DFT results

RbInTe2 [#140] / r2SCAN+rVV10 / bulk elastic modulus: 21 GPa
BaCuScS3 [Cmcm] / the study of doping limits (r2SCAN, against HSE06's band edges) / n-type dopability limit below the conduction-band minimum (CBM): 0.21 eV / p-type Fermi-level pinning energy above the valence-band maximum: -0.57 eV / lesser of the p-type doping limit above EV and the n-type doping limit below EC: -0.57 eV
Mn3V2O8 [Cmce] / DFT-r2SCAN / heat of formation: -2.37 eV per atom
Ca4Ta6O19 [#197] / DFT-r2SCAN / self-trapped electron level depth: 1.54 eV / self-trapping energy of the electron polaron: 0.06 eV / energy level below the CBM of an electron self-trapped on Ta: 1.54 eV
Ti3BeP2 [Pnma] / r2SCAN+rVV10 / net spin moment: 0.00 Bohr magnetons per atom
Zr5Ti7O24 [Pc] / DFT-r2SCAN / calculated Eg: 3.58 eV
Ca5VO6 [C2/m], (131) surface / r2SCAN+U (remark: with the H2O split) / adsorption energy E_ads of H2O on a surface metal or metalloid cation: -1.16 eV / ΔΔE_ads(H2O − NH3) at a metal/metalloid ion site: -0.48 eV
Ti3PtC2 [P63/mmc], (10-10) surface / DFT-r2SCAN / workfunction: 4.23 eV
Nd2Cd7 [#164], (0001) surface / DFT-r2SCAN (remark: on (0001), next to Cd and Nd) / ΔE‡_diss(H2O*, r²SCAN): 0.93 eV / ΔE‡_diss from H2O(g) (r²SCAN): 0.66 eV / r²SCAN co-adsorption energy of adjacent H2O fragments: -0.30 eV / transition-state energy ETS for dissociative adsorption of H2O (r²SCAN): 0.662 eV
Nb3S5 [#1] / DFT-r2SCAN / shear modulus: 63 GPa / Young's modulus of elasticity: 153 GPa
MgNi2Ga [#225], (1 1 0) surface, spin-restricted / DFT-r2SCAN / workfunction: 4.30 eV
Y3CdN [#74] / DFT-r2SCAN / net spin moment: 0.00 Bohr magnetons per atom
LaIrSi-type BaPtAs, (1 0 0) surface / DFT-r2SCAN / surface energy per unit area: 0.71 J/m²
Cd2BeTe3 [Cmc21] / the study of doping limits (r2SCAN+rVV10, against HSE06's band edges) / p-type Fermi-level pinning energy above the valence-band maximum: -0.50 eV / n-type dopability limit below the conduction-band minimum (CBM): 0.521 eV
chalcopyrite CdGeAs2 [#122] / HSE06+D3 / calculated Eg: 0.70 eV; vs experiment: band gap 0.53 eV (0 K)
Zr3AsTe3 [#176], (20-21) surface / DFT-PBEsol / surface energy per unit area: 0.86 J/m²
HgSnF6 [R-3] / r2SCAN+rVV10 / shear modulus: 12 GPa / Young's modulus of elasticity: 31 GPa
HfZr3C2 [#166], (0001) surface / DFT-r2SCAN / surface energy per unit area: 1.66 J/m²
CaNi4O8 [R-3m], (01-18) surface / DFT-r2SCAN / valence band maximum below the vacuum level: 5.52 eV
FePO4 [#61], (1 0 2) surface / r2SCAN+U / valence band maximum below the vacuum level: 7.95 eV
Sc3GaO6 [#148] / DFT-r2SCAN / volume: 11.4 Å³ per atom
CaPd2In7 [I4/mmm] / DFT-r2SCAN / mass density: 7.57 g/cm^3 / decomposition energy (negative if stable): 15 meV/atom / cohesion energy: 3.18 eV per atom / electronic density of states at the Fermi level N(EF): 0.31 per eV per atom
CaVO2 [#166] / r2SCAN+rVV10 / heat of formation: -2.79 eV per atom
Fe8Ni [#139], (1 1 0) surface / RPBE / adsorption energy of atomic hydrogen at the GGA-RPBE level: -0.57 eV / RPBE Ead(OH): -0.64 eV / RPBE adsorption energy of H relative to that of OH: 0.07 eV